PET-MAD-S 1.6 (machine-learned potential) gives NiAs-type aluminum arsenide in P6₃/mmc a shear modulus (VRH average) of 28.69 GPa, a polycrystalline Young's modulus (Hill) of 77.79 GPa, a C11 of 143.4 GPa, a C12 of 63.62 GPa, a C13 of 58.13 GPa and a C33 of 162.4 GPa. Experimentally, AlAs (F-43m) has a shear modulus of 44 GPa and a Young's modulus of 116 GPa.
PET-MAD-S 1.6 (machine-learned potential) gives ordered HfV₂As₀.₅P₀.₅ in Amm2 (superlattice, 1/1 stacking) a shear modulus (VRH average) of 86.49 GPa, a polycrystalline Young's modulus (Hill) of 219.1 GPa, an ω_max(Γ) of the simulation cell of 430.2 1/cm, a Voigt-Reuss-Hill Poisson ratio ν_VRH of 0.267, a v_L (polycrystal) of 5.481 km s⁻¹ and a shear sound speed (polycrystalline) of 3.092 km s⁻¹.
MACE-MPA-0 (machine-learned potential) gives ScSbIn2O6 in R3 (1 + 1 superlattice) a shear modulus (VRH average) of 32.39 GPa, a polycrystalline Young's modulus (Hill) of 89.05 GPa, an ω_max(Γ) of the simulation cell of 567.7 1/cm, a Voigt-Reuss-Hill Poisson ratio ν_VRH of 0.375, a v_L (polycrystal) of 5.171 km s⁻¹ and a shear sound speed (polycrystalline) of 2.314 km s⁻¹.
PET-MAD-S 1.6 (machine-learned potential) predicts that BaCa2Zn2In2 in R-3m has a shear modulus (VRH average) of 20.57 GPa, a polycrystalline Young's modulus (Hill) of 50.81 GPa, a C11 of 73.94 GPa, a C12 of 20.59 GPa, a C13 of 17.25 GPa and a C33 of 41.42 GPa.
MACE-MPA-0 (machine-learned potential) predicts that ScTiCuAl₃ in P3m1 (superlattice, 1/1 stacking) has a shear modulus (VRH average) of 64.86 GPa, a polycrystalline Young's modulus (Hill) of 156.0 GPa, a C11 of 200.9 GPa, a C12 of 53.52 GPa, a C13 of 46.53 GPa and a C33 of 118.8 GPa.
PET-OMat-S (machine-learned potential) predicts that PtAuAl in Cmme (2 + 2 superlattice) has a shear modulus (VRH average) of 27.99 GPa, a polycrystalline Young's modulus (Hill) of 79.06 GPa, a Voigt-Reuss-Hill Poisson ratio ν_VRH of 0.412, a v_L (polycrystal) of 3.583 km s⁻¹, a shear sound speed (polycrystalline) of 1.384 km s⁻¹ and a Θ_D (elastic) of 185.9 K.
MACE-MPA-0 (machine-learned potential) gives Rh6FeIr in P-6m2 (1 + 1 superlattice) a shear modulus (VRH average) of 122.6 GPa, a polycrystalline Young's modulus (Hill) of 318.1 GPa, an ω_max(Γ) of the simulation cell of 221.1 1/cm, a Voigt-Reuss-Hill Poisson ratio ν_VRH of 0.297, a v_L (polycrystal) of 5.750 km s⁻¹ and a shear sound speed (polycrystalline) of 3.090 km s⁻¹.
SevenNet-0 (machine-learned potential) predicts that LaScAl4 in F-43m (1 + 1 superlattice) has a shear modulus (VRH average) of 24.20 GPa, a polycrystalline Young's modulus (Hill) of 65.76 GPa, an ω_max(Γ) of the simulation cell of 320.6 1/cm, a Voigt-Reuss-Hill Poisson ratio ν_VRH of 0.359, a v_L (polycrystal) of 5.281 km s⁻¹ and a shear sound speed (polycrystalline) of 2.478 km s⁻¹.